[rMGGAC] AgGa2BiTe2 (space group #119): effective mass of electrons = 0.08 m₀
[r2SCAN] BaY2O4 (space group #227): directionally averaged hole effective mass (harmonic mean) = 1.434 m₀
[PBEsol] Li2AgAsS4 (space group I-42m), +4.5% biaxial strain in the (100) plane (remark: without LO-TO splitting): ω_max(Γ) = 382 cm⁻¹
[PBEsol] CsRb3Sr2Ca2As4 (space group #42) (remark: without LO-TO splitting): ω_max(Γ) = 204 cm⁻¹